DFT results

1. magnesium peroxide [P6/mmm]: DFT-PBE density 3.13 g/cm³, cohesive energy 3.15 eV/atom, states at Fermi level 0.46 per eV per atom; vs measured: MgO2 (Pa-3): density = 3.3 g/cm³, cohesive energy = 303.6 kcal/mol (single crystal, atomization enthalpy at 298.15 K)
2. Li2SnN2 (lithium tin nitride) [P-3m1]: r2SCAN+rVV10 density 5.38 g/cm³, energy above competing phases -81 meV/atom, cohesive energy 3.69 eV/atom
3. CsFeMo2O8 [P-3m1]: r2SCAN+U density 3.78 g/cm³, energy above competing phases 84 meV/atom
4. BaSrF4 [P4/mmm]: DFT-r2SCAN density 4.64 g/cm³, energy above competing phases 16 meV/atom, cohesive energy 5.42 eV/atom
5. LaAuTe [Pnma]: DFT-r2SCAN density 8.75 g/cm³, cohesive energy 4.53 eV/atom
6. CsMnCl4 (cesium manganese chloride) [R-3]: DFT-r2SCAN density 3.04 g/cm³, energy above competing phases 24 meV/atom, cohesive energy 3.23 eV/atom
7. CrOCl [Pmmn]: r2SCAN+U+rVV10 density 3.62 g/cm³, energy above competing phases 24 meV/atom; vs measured: density = 3.5 g/cm³
8. Mn2(CN2)N [R-3m]: DFT-r2SCAN density 4.43 g/cm³, energy above competing phases 65 meV/atom, cohesive energy 5.08 eV/atom, states at Fermi level 0.18 per eV per atom